{"compound": "InGa6As6Sb", "space_group": "R3m", "system": "at 2 GPa", "method": "PET-OMat-S (machine-learned potential)", "volume per atom [Å³ per atom]": 24.7}
{"compound": "La3RhSe2", "space_group": "No. 139", "method": "HSE", "volume per atom [Å³ per atom]": 28.0}